Crystal  Case  Theory  Remark  Result
dimer-reconstructed (100) face of Si<sub>0.5</sub>Ge<sub>0.5</sub> with OH bound to each dimer's silicon atom and H to its germanium partner, alternating sides along the row  etch step (*Ge)(*GeH)(*Si)Si(OH) + H2O(g) + H2O(g) → (*GeH)(*Si)Si(OH)2 + *GeH + H2O(g) (H2O breaking the Si-Ge back bond, with a second H2O as the proton's relay), 1.22 nm² surface cell, reaction at Si breaking its 2.39 Å bond, initial-state bond distances 1.66 Å (O), 2.36 Å (Si), 2.39 Å (Ge) and 2.47 Å (Ge)  r2SCAN+rVV10  not checked against measurements; one random arrangement of the alloy  co-adsorption energy of both molecules before reaction (negative if bound) -1.36 eV; reaction energy (from the separated reactants to the separated products) -0.33 eV; reaction energy (from the separated reactants to the separated products, at the best site found) -0.42 eV; reaction energy (from the separated reactants to the adsorbed products, before desorption) -1.04 eV; desorption energy of the gaseous product 0.70 eV
(101) face of low cristobalite (SiO<sub>2</sub>) bearing 4.9 F atoms per nm²  etch step (*O)SiF3 + HF(g) + HF(g) → *OH + HF(g) + SiF4(g) (HF breaking the last Si-O back bond, with a second HF as the proton's relay; once the site has reacted with 2 HF), computational cell spanning 1.63 nm² in the surface plane  RPBE//r2SCAN+rVV10  not checked against measurements; a lower adsorbed state, with the proton already passed, may exist  co-adsorption energy of both molecules before reaction (negative if bound) -0.11 eV
β-Si3N4(0001) with 6.0 OH and 6.0 NH per nm²  etch step (*N)SiF3 + HF(g) + H2O(g) → *NH + H2O(g) + SiF4(g) (HF breaking the last Si-N back bond, with H2O as the proton's relay; once the site has reacted with 2 HF), 1.50 nm² cell  HSE06-D3(BJ)//r2SCAN+rVV10  not checked against measurements; the surface is metastable, as it has a lower form  co-adsorption energy of both molecules before reaction (negative if bound) -1.18 eV; reaction energy (from the separated reactants to the separated products) -0.78 eV; reaction energy (from the separated reactants to the adsorbed products, before desorption) -1.64 eV; desorption energy of both gaseous products 0.86 eV
Si(111) with a full layer of H, one on each top Si atom  etch step (*Si)2Si(OH)2 + H2O(g) + NH3(g) → (*Si)Si(OH)3 + *SiH + NH3(g) (H2O breaking the Si-Si back bond, with NH3 as the proton's relay; once the site has reacted with 1 H2O), simulation cell with a 1.15 nm² cross-section parallel to the surface  rev-vdW-DF2//r2SCAN+rVV10  not checked against measurements  co-adsorption energy of both molecules before reaction (negative if bound) -0.97 eV; reaction energy (from the separated reactants to the separated products) -0.68 eV; reaction energy (from the separated reactants to the adsorbed products, before desorption) -1.25 eV; desorption energy of the gaseous product 0.57 eV